Simulation summary

r2SCAN+rVV10 run on BiAsTe3 [P21/m], (10-1) surface, ending in 2 Te over As finished: tensile surface stress averaged over directions = 0.1 N/m
r2SCAN run on B3 beryllium selenide, electron trapped by its own lattice distortion (remark: no self-trapped carrier was found) finished: trapping energy = 0.00 eV
r2SCAN+rVV10 run on (100) orthorhombic MnCaBaTe3 surface [Cmcm, no. 63], top layer MnCaBaTe3, then MnCaBaTe3 finished: surface energy = 0.71 J/m2
r2SCAN run on (001) C54-titanium disilicide surface, top layer TiSi2, then TiSi2 finished: surface energy = 2.00 J/m2
r2SCAN run on rhombohedral LaAlO3 (lanthanum aluminium oxide) [R-3c, no. 167], interstitial Au (Au_i) diffusion, rhombohedral, singly negative finished: migration barrier (within the (1 -1 2) plane) = 0.91 eV, upper bound on the migration barrier (in all three dimensions) = 1.13 eV
r2SCAN run on tetragonal ZrSiO4 (zirconium(IV) silicate) [I4_1/amd, no. 141], Al–Al complex (AlSi–AlSi) finished: binding energy (positive if they attract) (Al_Si(0) + Al_Si(0) → Al_Si–Al_Si(0)) = 0.08 eV, binding energy (positive if they attract) (Al_Si(-1) + Al_Si(-1) → Al_Si–Al_Si(-2)) = -0.23 eV
r2SCAN with HSE06 band edges run on PbSb2O6-type calcium metaantimonate [P-31m, no. 162], Si dopant on a Sb site (SiSb) (remark: further charges may be stable) finished: zero phonon line (electron capture at charge 0) = 2.73 eV, relaxation energy (electron capture at charge 0) = 1.32 eV, mean phonon energy (electron capture at charge 0) = 65 meV, lower bound on the Huang Rhys factor (electron capture at charge 0) = 20.3, classical barrier to nonradiative capture (electron capture at charge 0) = 0.38 eV, emission peak if radiative (electron capture at charge 0) = 1.41 eV
HSE06 run on (110) orthorhombic Fe3Sr2O3Se2 surface [Pbam, no. 55], top layer Fe, then O, from the bulk band edges finished: ionization potential = 5.39 eV
r2SCAN+rVV10 with HSE06 band edges run on beta-zirconium nitride bromide, C dopant on a N site (CN) (remark: further charges may be stable) finished: unpaired electrons (charge +3) = 0.00, unpaired electrons (charge +2) = 1, unpaired electrons (charge 0) = 1, unpaired electrons (charge -1) = 0.00
r2SCAN+rVV10 run on orthorhombic OsOCl2 [Immm, no. 71] finished: layer thickness between outermost nuclei = 3.19 Å, layer spacing in the crystal = 5.50 Å, shortest contact between layers = 3.48 Å
HSE06 run on La0.125Bi0.875VO4 [I41/amd], random alloy finished: computed band gap with spin-orbit coupling = 3.72 eV, computed gap bowing = 0.47 eV, bowing with spin-orbit coupling = 0.71 eV
r2SCAN run on (010) orthorhombic SnMg2GeN4 surface [Pmn2_1, no. 31], top layer Mg2N2, then SnGeN finished: filled surface states above valence top = 0.16 eV, tensile surface stress averaged over directions = -0.3 N/m